First-principles data

compound; symmetry; method; result
CePdCl6; P-1; r2SCAN+rVV10; "shortest Pd–Cl distance 2.32 Å; shortest Ce–Cl distance 2.52 Å"
BaMgPtZn2; Imm2; DFT-r2SCAN; "plasma frequency ωp 4.56 eV; RMS Fermi velocity 6.13 ×10⁵ m/s; ρ0λ product 15.9 ×10⁻¹⁶ Ω m²; minimum plasma frequency 3.99 eV; maximum plasma frequency 4.96 eV; product of bulk resistivity and mean free path (ρ0λ) along the optimal axis 13.0 ×10⁻¹⁶ Ω m²"
calcium gold silicide (Ca2Au3Si); Cm, monoclinic; DFT-r2SCAN; N(EF) with SOC 0.38 per eV per atom
C13H10BrNO2; P-1, triclinic; r2SCAN+rVV10; "2p-projected electron count per N site in the occupied bands 3.5; occupied N 2p band center relative to the valence band maximum -4.58 eV; 4p-projected electron count per Br site in the occupied bands 5.0; occupied Br 4p band center relative to the valence band maximum -2.97 eV"